Calculated properties

Crystal & Symmetry & Case & Functional & Remark & Result \\
\hline
CuAu-I ordered InGaAs2 & P-4m2 & Si on Ga's site next to a vacancy of As, In and Ga in alternate (001) planes (the real alloy is mostly random), charge 0, atom: As with 1 Si at 2.47 Å, 1 Ga at 2.49 Å and 2 In at 2.63 to 2.64 Å, 2.5 Å from the defect & r²SCAN & the vacancy's electrons may be shared out unevenly & ground-state partial charge on arsenic from Bader analysis -0.75 e; Bader charge difference Δq of As (defective minus pristine crystal) -0.06 e \\
thermal ALD of CuAl2 on Al/Cu-terminated θ-CuAl2(101) from [Cu(iPr-amd)]2, then Al(N(CH3)2)3, then H2 & - & doses: 10 Pa for 2 s then 100 Pa for 10 s then 100 Pa for 10 s, with 5 s purges, iPr-amd: N,N'-diisopropylacetamidinate & a mean-field microkinetic model on r2SCAN+rVV10//rev-vdW-DF2 (worse than guessing on published processes) & this model missed its lab check; growth from the precursor alone may be false; the precursor already loosens a ligand as it lands; the model has no sink for the precursor's carbon, so any that stays limits growth; saturation is unsure, as dense layers rebuild the surface; no growth of CuAl2, with solid C favoured; that may be false, as this functional puts deposition too far uphill; not yet steady & net Al atom uptake per ALD cycle at 100 °C 0.00 atoms/nm²; net Cu atom uptake per ALD cycle at 100 °C 0.0073 atoms/nm² \\
CdTe (F-43m) with As on 6.25% of the Te sites (9.0×10²⁰ cm⁻³) & - & periodic array of neutral dopants, at the undoped r2SCAN+rVV10 lattice, no spin-orbit coupling & r²SCAN & not checked against measurements & E$_{VBM}$ − E$_F$ 0.174 eV; conduction band edge energy measured from the Fermi level 1.286 eV \\
reaction CoCp(CO)2* → Co(cyclo[CCHCHCHCH])(CO)2* + H* on Co/Si-terminated CoSi(100) precovered with 6.4 Cl per nm² & - & cell cross-section 1.56 nm^2 & optB88-vdW//rev-vdW-DF2 & the same calculation in rev-vdW-DF2 missed its lab check on clean surfaces' barriers; any barrier to entering the layer is left out & E$_{TS}$ − E(gas-phase reactant) -0.51 eV \\
free-standing SnO$_2$(110) thin film (rutile, P42/mnm, 2 cation layers) & - & without adsorbed species & HSE06 on r2SCAN+rVV10 geometries & not checked against measurements & surface energy per unit area (mean of both faces) 1.1 J m-2; relative energy with respect to the bulk rutile phase (P42/mnm) 719.4 meV per cation; absolute vacuum-level difference between the two surfaces 0.00 eV \\
hydroxylated α-cristobalite SiO$_2$(101) (single silanols, 4.9 OH/nm²) & - & band of the bend of OH bonded to Hf (one mode per cell) at the reacting site after the step Hf-O-H* + ZnEt2 → Hf-O-ZnEt* + C2H6 (earlier: HfCl4 binds at O-H and loses Cl as HCl, then H2O replaces the grafted group's Cl with OH, releasing HCl (three times)), supercell cross-section 1.6 nm² & rev-vdW-DF2 & not checked against measurements; the product may have lower forms; less sure, as it couples to atoms that were held & out-of-plane IR intensity per cell 18 km/mol \\
reaction of Si(NH$_2$)F$_2$-N(SiH$_3$)$_2$ (Si3N4 cluster model) with two HF in water to break the Si–N bond & - & associative reaction path, 1 M etchant as a preformed complex, 3 added explicit waters & ωB97M-V/SMD//B3LYP-D4 & this method missed its lab check; no saddle was found, so a constrained structure stands in for it & electronic energy change from the separated reactants to the first transition state (forming the Si-F bond) -20.8 kJ/mol \\
the reactant complex of the gas-phase ligand exchange TaH3Cl2 + SiH4 → TaH4Cl + SiH3Cl & - & singlet & ωB97X-D3(BJ) & - & Si–Cl distance (bond formed in the reaction) 3.84 Å; Mayer bond order of the Si–Cl bond formed in the reaction 0.00 \\
hydroxylated hexagonal La$_2$O$_3$(0001) at a coverage of 10.0 OH per nm² & - & band of the O-H stretch of OH bonded to three La (one mode per cell) at the reacting site after the step O-H* + O-HfCl3* → (O)2HfCl2* + HCl (earlier: HfCl4 binds at O-H and loses Cl as HCl), supercell cross-section 1.2 nm² & PBEsol & such values missed their lab check in r2SCAN+rVV10; one of several forms of this termination; the product may have lower forms & ω$_{harm}$ 3714 1/cm \\
wurtzite AlN & P63mc & Os on Al's site, charge +2, spin 1/2, about Cs symmetry, nucleus: Os with 4 N at 1.87 to 2.01 Å, part of the defect and with the most spin & r2SCAN on HSE06 geometries & transition-metal guests' couplings missed their lab check; the orbital term is left out, and may be large; the isotropic part lacks core polarization; in a test radical the isotropic part was over 25% off the all-electron value & ¹⁸⁹Os anisotropic hyperfine parameter b (A$_∥$ = a + 2b) -61.3 MHz \\
bare InP(110) surface & - & etch step SOCl2(g) → 2 Cl (each on 1 In) + SO (on 1 In and 1 P) (SOCl2 breaking its S-Cl bond), 1.47 nm^2 surface supercell & HSE06-D3(BJ)//r2SCAN+rVV10 & not checked against measurements & pre-reaction adsorption energy, negative for a bound state -0.66 eV; reaction energy referenced to the separated reactants -2.32 eV \\
oxidation of the Ge–Si bond in Ge(SiH$_3$)$_2$(OH)-SiH$_3$ (a cluster model of SiGe) by aqueous H$_2$O$_2$ in the presence of F⁻ & - & 3 more explicit waters, c(etchant) = 1 mol/L, etchant preassembled, oxidation in multiple steps & r2SCAN-D4/SMD//B3LYP-D4 & this method missed its lab check; the change with temperature is unreliable; ωB97M-V's barriers for Ge and SiGe are far above those from measured etch rates & lg(k/s⁻¹) per bond from Eyring theory at 80 °C and c(preassociated etchant) = 1 mol/L 3.1 \\
protolytic elimination of HCl from MoCl$_4$F + HF to form MoCl$_3$F$_2$ in the gas phase & - & - & PW6B95-D3(BJ)//ωB97X-D3(BJ) & the same calculation in ωB97M-V missed its lab check on transition metals' reaction enthalpies & 298 K reaction enthalpy -3.7 kJ/mol \\
BaTiO$_3$/BaZrO$_3$ superlattice (perovskite structure, (001) orientation) & - & stacking 3/1, all stresses relaxed, Pmc2₁ structure, pc axes, a no longer than b & PBEsol & not checked against measurements; the cell is polar, so this may be a frozen ferroelectric's response & P$_{ionic}$ from formal oxidation states 22.7 μC/cm² \\
zincblende zinc monosulfide & - & interstitial aluminum (Al$_{i}$) diffusion, path: the lowest for long-range travel, charge +1 & HSE06 & a rival form or path lies close; not checked against measurements & volume of migration, defined as +∂E$_m$/∂p 6.5 Å3; rate of change of the diffusion barrier with equibiaxial tensile strain in the (001) plane, lowest value over orientations -28 meV/%; biaxial strain sensitivity of the activation energy for migration, (001) plane, tension positive, signed maximum over orientations -19 meV/%; lower limit over orientations of the slope of hopping barrier versus tensile strain, uniaxial loading along [110] -61 meV/%; maximum strain derivative of the migration barrier over orientations, uniaxial stress along [110] (tensile strain positive) 42 meV/% \\
Si(110), with one H on each top Si atom & - & etch step (*Si)SiH3 + *Si-H → *Si-*Si + SiH4(g) (SiH4 leaving, with a neighbour's H; once the site has reacted with 2 H2), 1.25 nm² cell & RPBE//r2SCAN+rVV10 & not checked against measurements; may include the relief of strain in an etched pit & ΔE to the adsorbed products, before desorption -0.63 eV \\